Simulation summary

We ran r2SCAN meta-GGA on Pd2Ag4Au3 (space group C2/m) and found that its states at the Fermi level is 0.27 per eV per atom. When CuGa2 (space group I4/mcm) is calculated with r2SCAN meta-GGA (remark: metallic, and in good metals electrons carry most of the heat), the bulk over shear modulus is 2.96, the longitudinal sound speed is 4.36 km/s, the transverse sound speed is 2.11 km/s, the mean sound speed is 2.37 km/s, the Debye temperature is 286 K and the minimum lattice thermal conductivity is 0.79 W/(m K). When TaNi9Sn2 (space group P4/mmm) is calculated with r2SCAN meta-GGA, the colour CIELAB (L*) is 81, the colour CIELAB (a*) is 1, the colour CIELAB (b*) is 6 and the colour CIELAB (C*) is 6. We ran r2SCAN meta-GGA on orthorhombic InAuPd$_2$ (space group Pmma, no. 51) and found that its electrons per atom (filled shells, Pd 4d) is 9.4, its band centre from the Fermi level (filled shells, Pd 4d) is -2.87 eV, its electrons per atom (filled shells, Au 5d) is 9.7, its band centre from the Fermi level (filled shells, Au 5d) is -4.41 eV, its electrons per atom (filled shells, In 5s) is 1.1 and its band centre from the Fermi level (filled shells, In 5s) is -6.53 eV.